Simulation summary

## ScCo2AlC in Cmcm
r²SCAN results
mean interband ε2 from 800 to 2500 nm: 27

## As1 In2 Pd8 in Immm
r²SCAN results
mean interband ε2 from 800 to 2500 nm: 37

## Mg1 Sn4 in I4/mmm
r²SCAN results
mean interband ε2 from 800 to 2500 nm: 23

## Ru5 Sn1 Ta4 in P4/mmm
r²SCAN results
mean interband ε2 from 800 to 2500 nm: 31